We ran r2SCAN+rVV10 on polar orthorhombic (Pca21) Hf0.5Zr0.5O2 with Ce on 6.25% of the cation sites ((111) film at +2% biaxial strain, one quasi-random Hf15Zr15Ce2O64 cell) and found that its effective coordination number of Ce is 6.6, its mean bond distance of Ce to its bonded neighbours is 2.274 Å, its effective coordination number of Hf is 6.7, its mean bond distance of Hf to its bonded neighbours is 2.146 Å, its effective coordination number of Zr is 6.6 and its mean bond distance of Zr to its bonded neighbours is 2.155 Å.